Sr2MnSnO6 (space group I4/m) (+2.4% biaxial strain in the (001) plane) was studied in HSE, where its lowest optical-branch frequency at the BZ center (negative for an imaginary mode) equals -95.33 cm⁻¹. Within PET-OMAD-S (machine-learned potential), AlAsP<sub>2</sub>Sb<sub>2</sub> (space group P-3m1) is found to have a lowest optical-branch frequency at the BZ center (negative for an imaginary mode) of -63.95 cm⁻¹. Within GGA-PBEsol, Cs<sub>2</sub>LiNaTe<sub>2</sub> (space group P-4m2) is found to have a lowest optical-branch frequency at the BZ center (negative for an imaginary mode) of 42.05 cm⁻¹, an orientation-averaged phonon thermal conductivity at 300 K of 0.695 W/mK, a κ<sub>L</sub> perpendicular to c at 300 K of 0.788 W/mK, a c-axis phonon thermal conductivity κ<sub>ph</sub> at T = 300 K of 0.510 W/mK and a directionally averaged lattice thermal conductivity at 300 K without isotope scattering of 0.698 W/mK. ordered Mg<sub>0.5</sub>Cd<sub>0.5</sub>Se (space group R3m) was studied in r²SCAN, where its lowest optical-branch frequency at the BZ center (negative for an imaginary mode) equals 29.97 cm⁻¹. Within r²SCAN, CdS<sub>2</sub>Sn (space group P3m1) (at the lattice parameters of SnHgS<sub>2</sub>) is found to have a lowest optical-branch frequency at the BZ center (negative for an imaginary mode) of 11.95 cm⁻¹. Within rVV10, titanium ditelluride (space group P6<sub>3</sub>mc) is found to have a lowest optical-branch frequency at the BZ center (negative for an imaginary mode) of 20.22 cm⁻¹. Within rVV10, HOF (space group P212121) is found to have a lowest optical-branch frequency at the BZ center (negative for an imaginary mode) of 76.77 cm⁻¹. Al<sub>6</sub>YZr<sub>2</sub> (space group P6/mmm) was studied in GGA-PBEsol, where its lowest optical-branch frequency at the BZ center (negative for an imaginary mode) equals 130.0 cm⁻¹. Within PET-OMat-S (machine-learned potential), CaMg6In2 (space group P4/mmm) is found to have a lowest optical-branch frequency at the BZ center (negative for an imaginary mode) of 56.04 cm⁻¹. BiBr<sub>6</sub>K<sub>2</sub>Li (space group R-3) (at the lattice parameters of LiK<sub>2</sub>BiCl<sub>6</sub>) was studied in WC, where its lowest optical-branch frequency at the BZ center (negative for an imaginary mode) equals 11.79 cm⁻¹. Within r²SCAN, Na<sub>2</sub>PRbS<sub>4</sub> (space group I-42m) is found to have a lowest optical-branch frequency at the BZ center (negative for an imaginary mode) of 59.99 cm⁻¹, a mean clamped-ion dielectric constant of 3.369, a mean long-wavelength refractive index of 1.835 and a Δn (n<sub>e</sub> − n<sub>o</sub>) of 0.010. Within r²SCAN, Sr2Ta2O7 (space group Cmcm) (at 10 GPa) is found to have a lowest optical-branch frequency at the BZ center (negative for an imaginary mode) of -84.46 cm⁻¹, a mean clamped-ion dielectric constant of 4.201 and a mean long-wavelength refractive index of 2.050. Within PET-MAD-S 1.6 (machine-learned potential), Pb<sub>5</sub>Se<sub>6</sub>Zn (space group C2/m) is found to have a lowest optical-branch frequency at the BZ center (negative for an imaginary mode) of -78.27 cm⁻¹. B<sub>2</sub>SeSnV<sub>4</sub> (space group P-6m2) was studied in PET-MAD-S 1.6 (machine-learned potential), where its lowest optical-branch frequency at the BZ center (negative for an imaginary mode) equals 94.16 cm⁻¹. Within HSE, V5Pt (space group C2/m) is found to have a lowest optical-branch frequency at the BZ center (negative for an imaginary mode) of 140.5 cm⁻¹. Within Stillinger-Weber (force field), CdHgTe<sub>4</sub>Zn<sub>2</sub> (space group Amm2) is found to have a lowest optical-branch frequency at the BZ center (negative for an imaginary mode) of 44.49 cm⁻¹. Within HSE, AuSbSn<sub>2</sub> (space group R-3m) ((0001) plane strained biaxially by +1%) is found to have a lowest optical-branch frequency at the BZ center (negative for an imaginary mode) of 61.63 cm⁻¹. AsO<sub>6</sub>PbPt (space group P312) was studied in r²SCAN, where its lowest optical-branch frequency at the BZ center (negative for an imaginary mode) equals 98.00 cm⁻¹. Within r²SCAN, NaIn2Cl3 (space group Immm) is found to have a lowest optical-branch frequency at the BZ center (negative for an imaginary mode) of -53.55 cm⁻¹, a mean clamped-ion dielectric constant of 4.508 and a mean long-wavelength refractive index of 2.123. BiO<sub>6</sub>PbPt (space group P312) ((0001)-plane biaxial strain: +2.4%, cell clamped out of plane) was studied in r²SCAN, where its lowest optical-branch frequency at the BZ center (negative for an imaginary mode) equals 71.59 cm⁻¹. PdSn (space group P6<sub>3</sub>/mmc) (at the lattice parameters of AuSn) was studied in r²SCAN, where its lowest optical-branch frequency at the BZ center (negative for an imaginary mode) equals 58.96 cm⁻¹, its phonon-limited basal-plane resistivity at 300 K equals 12.91 micro-ohm cm, its phonon-limited resistivity along the c axis at 300 K equals 31.90 micro-ohm cm, its e-ph coupling constant equals 0.695 and its electronic MFP λ<sub>e</sub> (T = 300 K) equals 6.618 nm. Within CHGNet 0.3.0 (machine-learned potential), AlB2-type titanium diboride (space group P6/mmm) (-0.75% [11-20] uniaxial strain) is found to have a lowest optical-branch frequency at the BZ center (negative for an imaginary mode) of 202.2 cm⁻¹. HfN<sub>3</sub>VZr (space group P3m1) was studied in GGA-PBEsol (remark: not the ground state; doubtful), where its lowest optical-branch frequency at the BZ center (negative for an imaginary mode) equals 127.3 cm⁻¹. Ca<sub>2</sub>Cl<sub>6</sub>Pb (space group C2/m) (at the lattice parameters of Ca<sub>2</sub>PbBr<sub>6</sub>) was studied in r2SCAN+rVV10, where its lowest optical-branch frequency at the BZ center (negative for an imaginary mode) equals 11.74 cm⁻¹.